## ordered In0.25Al0.75N [Pm]
PBE0@PBE results
calculated band gap: 4.01 eV

## Li2YInSeS3 [Pm]
M06-HF results
calculated band gap: 6.76 eV

## RaMgPH [P3m1], ε_biax = -1% in the (0001) plane
PBEsol results
lowest optical phonon at the zone centre (negative if imaginary): 124.6 cm⁻¹
mean electronic relative permittivity: 7.914
long-wavelength refractive index (mean over directions): 2.813
birefringence (extraordinary less ordinary index): -0.070

## W2PtPd3 [Pmm2]
r²SCAN results
density of states within about 0.2 eV of the Fermi level: 0.523 states/eV per atom